Simulation summary

When NbTi2Te4 (space group C2/m, monoclinic) is calculated with r²SCAN, the calculated band gap is 0.00 eV.
When a 2D sheet of Cu2BrI is calculated with MS2 (remark: doubtful), the ionization energy is 5.11 eV.
When Mg2Zn2S3Se (space group R3m) is calculated with SCAN+rVV10, the onset of strong absorption (10 per μm) is 4.087 eV, the reflectance at 589 nm is 16.39 %, the refractive index at 589 nm is 2.361, the extinction coefficient at 589 nm is 0.000, the refractive index at 193 nm is 2.418 and the extinction coefficient at 193 nm is 1.720.
We ran HLE16 on ZnHgS2 (space group P21/m) (on the lattice of CdHgS2) and found that its calculated band gap is 2.06 eV.